Simulation summary

Formula; Space group; System; Method; Remark; Substitution energy [eV]
Zr5Ga2Sb; Fmmm, orthorhombic; Ge at the Sb position (Ge_{Sb}), 1 of 4 replaced; DFT (LDA); doubtful: it includes the strain energy of another functional's geometry; 0.28
ZnP2O4H4; Pmma; F substituting for O (2-fold site), 1 in 16; r2SCAN+D3(BJ); -; 2.37
RbBr2Cl; P-1; I substituting for Br (4-fold site), 1 in 12; PBEsol+D3(BJ); doubtful: it includes the strain energy of another functional's geometry; -0.12
MnGaGe; P4/nmm; Co substituting for Mn, 1 in 8; DFT-PBEsol; doubtful; -0.24
Nb3Mo3PtAl; R3, rhombohedral; Pb at the Al position (Pb_{Al}), 1 of 4 replaced; BEEF-vdW; doubtful: it includes the strain energy of another functional's geometry; 2.08
indium(II) sulfide; Pnnm, orthorhombic; Rh at the In position (Rh_{In}), 1 of 16 replaced; SOGGA11; doubtful: it includes the strain energy of another functional's geometry; -0.02
TlCr5Se8; P-1, triclinic; Ni at the Cr position (Ni_{Cr}) (site 1 of 3), 1 of 10 replaced; DFT-HSE06; -; 1.24
HfSn3S5Se3; Cm, monoclinic; Te at the Se position (Te_{Se}) (site 2 of 3), 1 of 6 replaced; DFT-r2SCAN; -; 0.56
LiNbO3-type zinc metatitanate; -; In at the Zn position (In_{Zn}), 1 of 8 replaced; SevenNet-0 (machine-learned potential); -; 0.27
L12 zirconium trialuminide; Pm-3m, cubic; Ta at the Zr position (Ta_{Zr}), 1 of 8 replaced; DFT (LDA); doubtful; 1.40
VSbO5; C2/c, monoclinic; Bi at the Sb position (Bi_{Sb}), 1 of 4 replaced; DFT (LDA); doubtful: it includes the strain energy of another functional's geometry; 2.49
ScHfRhZn; F-43m, cubic; Ag at the Rh position (Ag_{Rh}), 1 of 8 replaced; DFT-PBEsol; -; 1.48
Tl2AlF5; Cmcm, orthorhombic; Zn at the Tl position (Zn_{Tl}), 1 of 8 replaced; DFT-r2SCAN; -; 1.92
Ge4SeTe3; Cm, monoclinic; Sb at the Te position (Sb_{Te}) (site 2 of 2), 1 of 9 replaced; DFT-r2SCAN; -; 0.58
HfSn2Se6; R-3, rhombohedral; Sb at the Se position (Sb_{Se}), 1 of 24 replaced; optB88-vdW; doubtful: it includes the strain energy of another functional's geometry; 0.26
wolframite-type ScTaO4; P2/c; Cd substituting for Sc, 1 in 4; DFT-PBEsol; -; 8.32
α-vanadia; Pmmn, orthorhombic; Cu at the vanadium position (Cu_{V}), 1 of 8 replaced; DFT-HSE06; doubtful: it includes the strain energy of another functional's geometry; 11.46
In4GaN5; R3m, rhombohedral; Sb at the N position (Sb_{N}) (site 5 of 5), 1 of 15 replaced; DFT-HSE06; -; 3.81
Sn3SiGe4; Pmm2, orthorhombic; Sb at the Sn position (Sb_{Sn}) (next to 2 Ge and 2 Sn), 1 of 12 replaced; DFT-r2SCAN; -; 0.48
Pt3Al; P4/mbm, tetragonal; Mg at the Al position (Mg_{Al}), 1 of 8 replaced; r2SCAN+SOC; doubtful: it includes the strain energy of another functional's geometry; 0.60
VPd3; Pm-3m; Be substituting for Pd, 1 in 24; DFT-HSE06; doubtful: it includes the strain energy of another functional's geometry; -2.14
AuIn2; Fm-3m; Li substituting for Au, 1 in 8; DFT (LDA); -; 0.57
Ca2IrCuN; P4/mmm; Sn substituting for Ir, 1 in 6; r2SCAN+SOC; doubtful: it includes the strain energy of another functional's geometry; 2.03
YSc6InN8; C2/m, monoclinic; Si at the N position (Si_{N}) (next to 4 Sc and 2 Y), 1 of 16 replaced; DFT-r2SCAN; -; 7.57